[hybrid DFT (HSE06)] VPd6Cu5 (#12) (remark: doubtful: it relaxed to a cell whose proportions differ from the given one's by over 8%): N(E) within ~0.4 eV of E_F = 0.371 states/eV per atom
[DFT (PBEsol)] ordered Zr2Se0.25S0.75 (#44) (remark: doubtful: the average over energy may be far from the value at the Fermi level itself, and can even change the other way): N(E) within ~0.4 eV of E_F = 0.605 states/eV per atom
[DFT (LDA)] beta-Ta2N, point defect Ga_Ta, doped with 5.56% gallium: N(E) within ~0.4 eV of E_F = 0.350 states/eV per atom
[DFT (r2SCAN)] Rb2NaHgF6 (I4/m), Cs substituting for Rb, 25% Cs (remark: doubtful: the average over energy may be far from the value at the Fermi level itself, and can even change the other way): N(E) within ~0.4 eV of E_F = 0.479 states/eV per atom
[DFT (r2SCAN)] ThCr2Si2-type BaRu2As2 (I4/mmm): N(E) within ~0.4 eV of E_F = 0.373 states/eV per atom
[DFT (r2SCAN)] BaCaCu2Si2 (#164), point defect Si_Cu[0], 24 atoms per supercell: N(E) within ~0.4 eV of E_F = 0.471 states/eV per atom
[DFT (r2SCAN)] Au6Cu (P4/mmm): N(E) within ~0.4 eV of E_F = 0.254 states/eV per atom
[r2SCAN+rVV10] CsCl-type IrAl, point defect Ti_Al, 1 out of 16 (remark: doubtful: the average over energy may be far from the value at the Fermi level itself, and can even change the other way): N(E) within ~0.4 eV of E_F = 0.421 states/eV per atom
[DFT (PBEsol)] Co8Si (#139), point defect Zn_Co (next to 11 Co and 1 Si), 1 out of 24: N(E) within ~0.4 eV of E_F = 1.144 states/eV per atom, spin polarization ratio near the Fermi energy = -49.00 %, cell spin magnetic moment = 31 μ_B, highest spin moment of any atom = 1.462 μ_B
[hybrid DFT (HSE06)] VNiP (P-62m), neutral V vacancy, 27-atom cell: N(E) within ~0.4 eV of E_F = 0.445 states/eV per atom
[DFT (r2SCAN)] PtCuZn3Sn2 (#194), point defect Vac_Sn[0], 42 atoms per supercell: N(E) within ~0.4 eV of E_F = 0.254 states/eV per atom
[hybrid DFT (HSE06)] LaYFe2CGe2 (#8), point defect H_i[0], 28 atoms per supercell: N(E) within ~0.4 eV of E_F = 0.339 states/eV per atom
[DFT (r2SCAN)] 1T-TiSe2 (#164), point defect Te_Ti, 1 out of 9 (remark: doubtful: the average over energy may be far from the value at the Fermi level itself, and can even change the other way): N(E) within ~0.4 eV of E_F = 0.245 states/eV per atom
[hybrid DFT (HSE06)] Zr3Ti3CoSe2 (#157), point defect Vac_Se[0], 27 atoms per supercell: N(E) within ~0.4 eV of E_F = 0.629 states/eV per atom
[r2SCAN+SOC] RuCu3Zn4 (#123): N(E) within ~0.4 eV of E_F = 0.347 states/eV per atom
[BEEF-vdW] MoRh6Sn (P4/mmm), Bi substituting for Sn, 1 in 4: N(E) within ~0.4 eV of E_F = 0.741 states/eV per atom
[hybrid DFT (HSE06)] Mg3AuZn8 (#160), point defect Ga_Zn (site 2 of 4), doped with 12.5% gallium: N(E) within ~0.4 eV of E_F = 0.211 states/eV per atom
[optB86b-vdW] CaYS2 (#194), point defect Sr_Ca, 1 out of 8: N(E) within ~0.4 eV of E_F = 0.354 states/eV per atom
[DFT (PBEsol)] NbCo4Al (F-43m), Cd substituting for Al, 1 in 4: N(E) within ~0.4 eV of E_F = 1.241 states/eV per atom, cell spin magnetic moment = 0.001 μ_B, highest spin moment of any atom = 0.000 μ_B
[optB88-vdW] SrPtZn (#62), point defect Cd_Zn, doped with 25% cadmium: N(E) within ~0.4 eV of E_F = 0.348 states/eV per atom
[DFT (r2SCAN)] Ti3VO6 (#6), point defect Zr_Ti (site 2 of 3), 1 out of 9 (remark: doubtful): N(E) within ~0.4 eV of E_F = 0.272 states/eV per atom, spin polarization ratio near the Fermi energy = -30.10 %, cell spin magnetic moment = 4.996 μ_B, highest spin moment of any atom = 2.054 μ_B
[DFT (PBEsol)] Hf3Ta2NbN6 (P3m1), C substituting for N (site 4 of 6), 1 in 24: N(E) within ~0.4 eV of E_F = 0.295 states/eV per atom
[mBEEF] Ti6TaAlC4 (#187), point defect O_i[0], 48 atoms per supercell: N(E) within ~0.4 eV of E_F = 0.411 states/eV per atom
[vdW-DF3-opt1] Sc5Hf3N8 (#166): N(E) within ~0.4 eV of E_F = 0.196 states/eV per atom
[r2SCAN+SOC] HfTiCo2Cu2Al2 (P-4m2), neutral Al vacancy (8-fold site), 32-atom cell: N(E) within ~0.4 eV of E_F = 0.688 states/eV per atom
[r2SCAN+SOC] Mo3S3Br (#148), point defect Vac_Br[0], 28 atoms per supercell: N(E) within ~0.4 eV of E_F = 0.558 states/eV per atom
[DFT (LDA)] Ba6Ga5N (#167), point defect O_i[0], 24 atoms per supercell (remark: doubtful: the average over energy may be far from the value at the Fermi level itself, and can even change the other way): N(E) within ~0.4 eV of E_F = 0.389 states/eV per atom
[DFT (LDA)] Mg2VO4 (#227), point defect Ni_V, 1 out of 4: N(E) within ~0.4 eV of E_F = 0.675 states/eV per atom, cell spin magnetic moment = 0.043 μ_B, highest spin moment of any atom = 0.066 μ_B, spin polarization ratio near the Fermi energy = 9.77 %
[hybrid DFT (HSE06)] Y4Co3Ga (Pmm2): N(E) within ~0.4 eV of E_F = 0.578 states/eV per atom, spin polarization ratio near the Fermi energy = -17.98 %, highest spin moment of any atom = 1.727 μ_B
[r2SCAN+SOC] In3GaPSb3 (#160), point defect Vac_Sb[0] (next to 1 Ga and 3 In), 32 atoms per supercell: N(E) within ~0.4 eV of E_F = 0.139 states/eV per atom
[HISS] Ca2PdCuAl4 (Amm2): N(E) within ~0.4 eV of E_F = 0.308 states/eV per atom
[hybrid DFT (HSE06)] Zr2Si (#140), point defect Co_Si, 1 out of 8: N(E) within ~0.4 eV of E_F = 0.566 states/eV per atom